Calculations on Dy2Au2Sn in P42/mnm with r2SCAN yield a resistivity–mean free path product along the worst axis of 37.8 ×10⁻¹⁶ Ω m². With r2SCAN, we obtain for TiCu2 in I4/mmm a real part of the relative permittivity at 633 nm of 4.0 and an ε″(633 nm) of 21. Calculations on C8H14N2O5 in Cc with r2SCAN+rVV10 shifted to the HSE06 gap yield a photon energy at which the direct absorption coefficient reaches 1 μm⁻¹ of 5.88 eV, a calculated absorption threshold measured from the band-gap energy of 0.08 eV, a photon energy at which the direct absorption coefficient reaches 10 μm⁻¹ of 7.17 eV, a direct absorption coefficient at 589 nm of 0.00 per μm and an ideal solar cell efficiency for a 0.5 μm thick absorber with direct absorption only of 0.0 %. Calculations on RbTlH2Cl4 in I422 with HSE06 yield a calculated E_gap of 5.10 eV. Calculations on La2Ir4AsP3 in P-4m2 with r2SCAN yield an ε2 at 0.5 eV excluding the intraband (Drude) term of 46, an ε2 at 0.75 eV excluding the intraband (Drude) term of 24, an ε2 at 1 eV excluding the intraband (Drude) term of 16, an ε2 at 1.25 eV excluding the intraband (Drude) term of 20, an ε2 at 1.5 eV excluding the intraband (Drude) term of 18 and an ε2 at 2 eV excluding the intraband (Drude) term of 16. With r2SCAN, we obtain for Ti2CrIr in P4/mmm an average Bader volume of Ti of 9.7 Å³, an average Bader volume of Cr of 15.1 Å³ and an average Bader volume of Ir of 23.3 Å³. Calculations on NaLaW2O8 in I-4 with r2SCAN+SOC yield a valence-band spin-splitting energy of 0.00 meV and a conduction band spin-splitting energy of 0.00 meV. Calculations on Cs3Mg2HgCl9 in P-3m1 with r2SCAN+rVV10 shifted to the HSE06 gap yield a photon energy at which the direct absorption coefficient reaches 1 μm⁻¹ of 3.73 eV, a calculated absorption threshold measured from the band-gap energy of 0.35 eV, a photon energy at which the direct absorption coefficient reaches 10 μm⁻¹ of 4.93 eV, a direct absorption coefficient at 589 nm of 0.00 per μm and an ideal solar cell efficiency for a 0.5 μm thick absorber with direct absorption only of 0.5 %.